Computed values

Within r²SCAN + spin-orbit coupling, TaRuTe₄ (Pmn2₁) (relaxed using the r2SCAN functional, a the shortest axis and c the longest) (remark: without dispersion, so weakly bound layers or chains may lie too far apart) is found to have a ballistic conductance per area (across the (111) plane) of 0.226 ×10¹⁵ S/m². a free-standing (111) film of 2 cation layers cut from polar orthorhombic (Pca21) ZrO2 (polar axis c, with 4 H2O taken up on each face per 46 Å² cell) was studied in r²SCAN+rVV10 (remark: this method missed its lab check; includes the effect of the field from its faces' net charge), where its energy change from the bare film (per H2O taken up, negative if favorable) equals -1.235 eV. A manganese substitutional in C (carbon) (Fd3̄m) (in the q = -1 charge state) was studied in r²SCAN + T-matrix (remark: not checked against measurements), where its resonant phonon-scattering frequency equals 8.9 THz. one Cr atom on free-standing monolayer h-BN with a four-atom hole (one N and its three neighbours) whose 6 rim atoms each carry one H (at the transition state for passing through) was studied in r²SCAN+rVV10, where its distance from the sheet's mid-plane equals 0.00 Å, its Bader charge of Cr equals 0.30 e, its Hirshfeld moment of Cr equals 4.97 μB, its net spin moment equals 6 μB, its shortest Cr-N distance equals 2.28 Å and its deformation energy of the sheet equals 0.82 eV. the gas-phase dissociation YCp2⁺ → YCp⁺ + Cp was studied in ωB97M-V//ωB97X-D3(BJ) (remark: not checked against measurements), where its dissociation energy at 0 K equals 4.97 eV. Within HSE06+rVV10 on r²SCAN+rVV10 geometries, single Mo atom on free-standing ML 1H-WS₂ with an in-plane S divacancy, both vacancies in the top face at adjacent sites (remark: not checked against measurements; assumes that the spin changes freely) is found to have a barrier to pass through the sheet from where it lands (from above) of 4.28 eV and a barrier to pass through the sheet from where it lands (from below) of 1.78 eV. Within HSE06 ΔSCF on r²SCAN+rVV10 geometries, a C atom (bonded to H and 2 C; one of 2 alike) of gaseous bis(acetylacetonato)tin (Sn(acac)2) (in the isolated-molecule limit) is found to have a core-level C 1s binding energy (from the vacuum level, calibrated to one measured line) of 289.55 eV and a core-level C 1s binding-energy shift (relative to C bonded to 4 H in gaseous CH4) of -1.29 eV. Within r²SCAN on PBEsol geometries, antisite mixing between the sublattices of Al₆Re (Cmcm) (degree of long-range order η = 0.00, 1 for perfect order, 0 for a random alloy) (remark: the perfect host distorts too; the lattice partly rebuilt itself on relaxing; a cell changed shape, which a film might not allow; not fully relaxed) is found to have a density of states at the Fermi level of 0.35 states/(eV atom) and an energy above the perfect crystal of 0.179 eV/atom.